Calculated properties

W3S5Te in Cm by GGA-PBEsol (remark: doubtful: it includes the strain energy of another functional's geometry) → energy of formation -0.75 eV/atom
YScSiO5 in C2, Cl-for-O substitution (site 3 of 10), 1 out of 20 by r2SCAN+D3(BJ) → net spin moment of the cell 1 μB, largest spin moment on one atom 0.275 μB
ordered Na1.75Li0.25Se in P-43m by r2SCAN+D3(BJ) → static permittivity 7.0
VW3Ge2Si6 (100) in C2/m, thickness t = 7.9 Å by GGA-PBEsol → work function 4.45 eV
PbSiAs2 in R3m by SevenNet-0+D3(BJ) (machine-learned potential) → volume 26.8 Å³/atom
Mg5ZnS2Se3Te in Pm by LDA → mean electron mass 0.17 m_e
Ti2CN in R-3m by PET-MAD-S 1.6 (machine-learned potential) → volume 9.9 Å³/atom
AgTaO3 in R-3c, (11-20) surface, 8.2 Å film by GGA-PBEsol → electron affinity 4.02 eV
half-Heusler HfNiSi (110), thickness t = 10.1 Å by rev-vdW-DF2 → work function 4.23 eV
monoclinic NaOH, neutral O-site vacancy, 24-atom supercell, elemental reference states by TPSS (remark: doubtful: it includes the strain energy of another functional's geometry) → defect formation energy 3.35 eV
MgH4ZnO4 in P2/m, two-dimensional crystal, 2L by r2SCAN+D3(BJ) → ionization energy 4.11 eV
delta-GaSe, Fe-for-Ga substitution (site 1 of 4), x_Fe = 4.17% by LDA+U (remark: doubtful: the moment doesn't fit the electron count, so bands are partly filled on this k-mesh) → net spin moment of the cell 4.872 μB, largest spin moment on one atom 3.639 μB
Ga3Al2InN3P3 in P31m by GGA-PBE → calculated gap between filled and empty levels 0.000 eV
BaCaMg8Y2 in P3m1 by PW91 (remark: doubtful: it includes the strain energy of another functional's geometry) → energy of formation -0.07 eV/atom
MgAl2 (100) in Cmcm, thickness t = 4.2 Å by r²SCAN → work function 3.91 eV
NbWTe4 in P-6m2 by r²SCAN → density of states within about 0.4 eV of the Fermi level 0.440 states/eV per atom
Mg2HgZnO4 in Amm2 by GGA-PBE → volume 14.2 Å³/atom
C16 Zr2Fe (101), thickness t = 6.3 Å by GGA-PBEsol → density of states within about 0.2 eV of the Fermi level 1.336 states/eV per atom
HfZrTi2O8 in P2, neutral H at an interstitial site, 36-site supercell by GGA-PBE (remark: doubtful) → net spin moment of the cell 0.455 μB, largest spin moment on one atom 0.115 μB
MnCoCuAl (110) in P4mm, thickness t = 6.3 Å by SevenNet-l3i5 (machine-learned potential) (remark: not the ground state) → surface energy 1.47 J/m2
Bi3SbS2TeSe3 in Cm by r2SCAN+D3(BJ) → hole mass (harmonic mean over directions) 0.299 m_e, energy of mixing from Bi3SbS2Te4 and Bi3SbS2Se4 in the Cm structure -10.57 meV/atom
TlGaSeTe in R3m, two-dimensional crystal, 2L by PBE+D3(BJ) (remark: doubtful) → ionization energy 5.90 eV
ordered W0.5Mo0.5S2 in P-6m2, N-for-S substitution (next to 3 W), 1 out of 16 by PBE+D3(BJ) → lattice constant a 3.141 Å, lattice constant c 12.03 Å, mean distance from the doped site to its 3 nearest neighbours 2.014 Å, change in volume per atom -1.302 %
HfW in Cmmm by MACE-MPA-0 (machine-learned potential) → volume 18.5 Å³/atom
Li2TaNbO6 in R3 by GGA-PBEsol → volume 10.5 Å³/atom
MgZnSSe (11-20) in P3m1, thickness t = 8.1 Å by r²SCAN → calculated band gap 3.13 eV
AlTaO4 (001) in C2/m, thickness t = 6.1 Å by GGA-PBEsol → electron affinity 2.51 eV
ordered Sc0.25Ga0.75N in Pm-3m by r²SCAN → energy of mixing from ScN and GaN in the Fm-3m structure 84.06 meV/atom
ordered Sc0.5Al0.5N (010) in Cm, thickness t = 15.2 Å by GGA-PBE → surface energy 1.58 J/m2
Sc4AlGaN6 in C2/m by GGA-PBE → calculated band gap 0.68 eV
Sn3N4 in P31c, neutral Sn vacancy (site 1 of 2), 28-atom cell by LAK → net spin moment of the cell 4 μB, largest spin moment on one atom 0.863 μB
ZrN in Immm, Hf-for-Zr substitution, biaxial ε∥ = +3% on (110), 25% Hf by GGA-PBEsol → density of states within about 0.4 eV of the Fermi level 0.321 states/eV per atom